{"formula": "reaction MoOCl4(g) + 5 SiH3Cl(g) → MoSi2(s) + 2 SiCl2(g) + SiO(g) + 5 H2(g) + 5 HCl(g)", "xc": "ωB97M-V with measured sublimation enthalpies and rev-vdW-DF2's formation energy of the solid", "remark": "this method missed its lab check", "reaction enthalpy at 298 K [eV]": 1.80}
{"formula": "reaction 2/3 Al(CH3)3(g) + MoI4(g) → Mo(s) + 2/3 AlI3(g) + 2 CH3I(g)", "xc": "ωB97M(2) with measured sublimation enthalpies", "remark": "the same calculation in ωB97M-V missed its lab check", "reaction enthalpy at 298 K [eV]": -1.33}
{"formula": "the reaction Ru(PF3)5(g) + 15/2 CH3OH(g) → Ru(s) + 15/2 CO(g) + 5 PH3(g) + 15 HF(g)", "xc": "CCSD(T) with measured sublimation enthalpies", "reaction enthalpy at 298 K [eV]": 16.17}
{"formula": "reaction Ir(C2H4)2Cp(g) + 49/2 O3(g) → Ir(s) + 9 CO2(g) + 49/2 O2(g) + 13/2 H2O(g)", "xc": "ωB97M-V with measured sublimation enthalpies", "remark": "this method missed its lab check", "reaction enthalpy at 298 K [eV]": -100.60}
{"formula": "the reaction Rh(cod)Cp(g) + 69/4 O2(g) → Rh(s) + 13 CO2(g) + 17/2 H2O(g)", "case": "cod: 1,5-cyclooctadiene", "xc": "CCSD(T) with measured sublimation enthalpies", "reaction enthalpy at 298 K [eV]": -76.98}
{"formula": "reaction Ir(Me-amd)(CO)2(g) + 1/2 [AlI3]2(g) → IrAl(s) + CH3NC(CH3)NCH2(g) + 2 CO(g) + 1/2 H2(g) + 3/2 I2(g)", "case": "Me-amd: N,N'-dimethylacetamidinate", "xc": "ωB97M-V with measured sublimation enthalpies and rev-vdW-DF2's formation energy of the solid", "remark": "this method missed its lab check", "reaction enthalpy at 298 K [eV]": 3.49}
{"formula": "reaction Nb(CH3O)5(g) + 4 SiH3Cl(g) → NbSi2(s) + 2 SiCl2(g) + 5 CO(g) + 27/2 H2(g)", "xc": "ωB97M(2) with measured sublimation enthalpies and rev-vdW-DF2's formation energy of the solid", "remark": "the same calculation in ωB97M-V missed its lab check", "reaction enthalpy at 298 K [eV]": 8.69}
{"formula": "net ALD reaction Ni(PF3)4(g) + 6 SiH2I2(g) → NiSi2(s) + 4 H2(g) + 4 PF3(g) + 4 SiHI3(g)", "xc": "ωB97M-V with measured sublimation enthalpies and rev-vdW-DF2's formation energy of the solid", "remark": "this method missed its lab check", "reaction enthalpy at 298 K [eV]": -0.28}
{"formula": "reaction 3 Ir(CH2CHCH2)3(g) + 10 SiH3Cl(g) → Ir3Si5(s) + 9 CH3CHCH2(g) + 5 SiCl2(g) + 21/2 H2(g)", "xc": "ωB97M(2) with measured sublimation enthalpies and rev-vdW-DF2's formation energy of the solid", "remark": "the same calculation in ωB97M-V missed its lab check", "reaction enthalpy at 298 K [eV]": -2.19}